1. Ru(0001) with a (2×2) O adlayer at quarter-monolayer coverage in hcp hollows, band of the umbrella of CH3 bonded to N (mixed with the antisymmetric deformation of CH3 bonded to N; one mode per cell) at the reacting site after the step SiMe3(NMe2) → SiMe3* + NMe2*, in-plane cell area of 1.0 nm²: DFT (PBEsol) (remark: such values missed their lab check in r2SCAN+rVV10; the product may have lower forms) ν̃_harm 1354 cm-1
2. 2H-MoS2 [P63/mmc], Cl on S's site next to O on S's site, 2H polytype, at the measured lattice, charge 0, Cs symmetry, local vibrational mode: the 3rd highest of 3: DFT (PBEsol) (remark: may lie within the host's longitudinal optical band) ν<sub>harm</sub> 495 cm-1
3. OH-terminated α-cristobalite SiO<sub>2</sub>(101) with 4.9 single Si-OH groups per nm², band of the symmetric In-C stretch of CH3 bonded to In (one mode per cell) at the reacting site after the step O-SiMe3* + InMe3 → O-InMe2* + SiMe4 (earlier: SiMe3(NMe2) binds at O-H and loses NMe2 as HNMe2), in-plane cell area of 1.6 nm²: DFT (PBEsol) (remark: such values missed their lab check in r2SCAN+rVV10; another conformer than in r2SCAN+rVV10; the product may have lower forms; less sure, as it couples to atoms that were held) ν̃_harm 482 cm-1
4. β-Si<sub>3</sub>N<sub>4</sub>(0001) with 6.0 NH<sub>2</sub>/nm² and 6.0 NH/nm², band of the Si-N stretch of NH2 bonded to Si (2 modes per cell) at the reacting site after the step N-H* + HfCp(NMe2)3 → N-Hf(C5H5)(NMe2)2* + HNMe2, in-plane cell area of 1.5 nm²: DFT (PBEsol) (remark: such values missed their lab check in r2SCAN+rVV10; the product may have lower forms) intensity-weighted ⟨ν̃_harm⟩ 838 cm-1
5. zinc-blende InP [F-43m], interstitial P, charge 0, Cs symmetry, local vibrational mode: the 3rd highest of 3 found about its light atoms, mostly of atoms other than the defect's P, in a phonon gap: r2SCAN meta-GGA (remark: its lab check passed, but had no case like this) ν<sub>harm</sub> 252 cm-1, ω<sub>harm</sub> (64-site cell, 1 k-point) 254 cm-1
6. hexagonal gallium nitride, nitrogen on the gallium site, charge +3, Cs symmetry, local vibrational mode: the 6th highest of 6, mostly of atoms other than the defect's N, in a phonon gap: r2SCAN meta-GGA (remark: its lab check passed, but had no case like this) ν<sub>harm</sub> 405 cm-1, harmonic vibrational frequency with the defect's ¹⁴N replaced by ¹⁵N 404 cm-1
7. diamond-cubic germanium, substitutional boron complexed with substitutional phosphorus, at the measured lattice, charge 0, C3v symmetry, local vibrational mode: the 2nd highest of 4, mainly a stretch of P-B: HSE06 hybrid DFT ω<sub>harm</sub> (64-site cell, 1 k-point) 509 cm-1
8. magnesium oxide (MgO) [#225], substitutional nitrogen on the oxygen site complexed with the magnesium vacancy, charge +1, Cs symmetry, local vibrational mode: the only one, mainly a stretch of O-N: PBEsol at r2SCAN's lattice (remark: its lab check passed, but had no case like this) ν<sub>harm</sub> 1147 cm-1
9. hydroxylated α-Al<sub>2</sub>O<sub>3</sub>(0001) with a bridging OH density of 15.3 nm⁻², band of the rock of CH2 bonded to C and Ru (mixed with the twist of CH2 bonded to C and Ru; the 2nd highest in wavenumber of 3 such; one mode per cell) at the reacting site after the step Ru(dmbd)(CO)3 → Ru(dmbd)(CO)2* + CO (dmbd = 2,3-dimethylbutadiene), in-plane cell area of 1.4 nm²: DFT (PBEsol) (remark: such values missed their lab check in r2SCAN+rVV10; the product may have lower forms) ν̃_harm 791 cm-1
10. cubic gallium phosphide, phosphorus on the gallium site, charge 0, C3v symmetry, local vibrational mode: the highest of 3, 2-fold degenerate: RPBE at r2SCAN's lattice ω<sub>harm</sub> (64-site cell, 1 k-point) 453 cm-1
11. bare amorphous InGaZnO<sub>4</sub>, band of the Al-O stretch of O bonded to Al and Ga (mixed with the Ga-O stretch of O bonded to Al and Ga; one mode per cell) at the reacting site after the step AlMe2* → AlMe* + Me* (earlier: AlMe3 monomer dissociates at its bond to Me), in-plane cell area of 1.2 nm²: r2SCAN+rVV10 (remark: such values missed their lab check in r2SCAN+rVV10; one small patch, and a learned potential made the glass; the product may have lower forms) ν̃_harm 947 cm-1
12. wurtzite zinc oxide [#186], substitutional indium on the zinc site complexed with substitutional sodium on the zinc site, charge 0, Cs symmetry, local vibrational mode: the only one, in a phonon gap: RPBE at r2SCAN's lattice (remark: its lab check passed, but had no case like this) ν<sub>harm</sub> 281 cm-1